- pyrochlore lutetium pyrogermanate: r2SCAN meta-GGA effective mass of electrons 0.34 mₑ
- CdCN2 (cadmium cyanamide) (#119): r2SCAN meta-GGA effective mass of electrons 0.71 mₑ